r2SCAN+rVV10 gives the band of the twist of SiH2 bonded to two Si (mixed with the rock of SiH3 bonded to Si; wag of SiH2 bonded to two Si; one mode per cell) at the reacting site after the step Si2H6(g) → Si2H5* + H* (at the two atoms of one dimer (bare Si and bare Si)) on otherwise hydrogen-saturated 2×1 silicon (001) surface (supercell cross-section 2.4 nm²) (remark: the product may have lower forms) a harmonic wavenumber of 670 cm-1 and a harmonic wavenumber with D in place of H of 496 cm-1.

r2SCAN+rVV10 gives the band of the scissor of NH2 bonded to Si (mixed with the antisymmetric deformation of CH3 bonded to N; one mode per cell) at the reacting site after the step N-H* + SiMe2(NMe2)2 → N-SiMe(NMe2)2* + CH4 on β-Si3N4(0001) covered with NH2 (6.0 nm⁻²) and NH (6.0 nm⁻²) (supercell cross-section 1.5 nm²) (remark: such values missed their lab check in r2SCAN+rVV10; the product may have lower forms) a harmonic wavenumber of 1539 cm-1 and a harmonic wavenumber with D in place of H of 1151 cm-1.

r2SCAN+rVV10 predicts that a gain peak (mostly the antisymmetric C-H stretch of CH3 bonded to O) in the infrared difference spectrum (after less before, reacting groups only, field normal to the surface, 20 cm-1 line width) of the step O-H* + Hf(OMe)4 → O-Hf(OMe)3* + MeOH on (101)-oriented alpha-cristobalite SiO2 with 4.9 Q3 Si-OH surface sites per nm² (supercell cross-section 1.6 nm²) (remark: such values missed their lab check in r2SCAN+rVV10; the product may have lower forms) has a harmonic wavenumber of 3060 cm-1.

r2SCAN+rVV10 predicts that a gain peak (mostly the C-H stretch of CH3 bonded to N; the highest in wavenumber of 4 such) in the infrared difference spectrum (after less before, reacting groups only, field normal to the surface, 20 cm-1 line width) of the step Hf(NMe2)4 → Hf(NMe2)3* + NMe2* on pristine Ru(0001) (supercell cross-section 1.0 nm²) (remark: such values missed their lab check in r2SCAN+rVV10; the product may have lower forms) has a harmonic wavenumber of 3104 cm-1.

DFT-r2SCAN predicts that a Ca–N defect pair (CaHf–NO) in monoclinic HfO2 (P21/c) (charge +2, at a 3-fold site of O, C1 symmetry, local vibrational mode: the highest of 2) (remark: its lab check passed, but had no case like this) has a harmonic wavenumber of 1072 cm-1, a harmonic wavenumber (¹⁵N in place of ¹⁴N at the defect's N) of 1051 cm-1 and a harmonic wavenumber (¹⁸O in place of ¹⁶O at an O 1.35 Å from the defect's N) of 1055 cm-1.

RPBE at r2SCAN's lattice gives Ga on Al's site next to interstitial H in alpha-Al2O3 (R-3c) (charge +1, C1 symmetry, local vibrational mode: the highest of 3, mainly a stretch of O-H) (remark: rough, as the stretch pulls hard on its neighbours) a harmonic wavenumber of 3079 cm-1.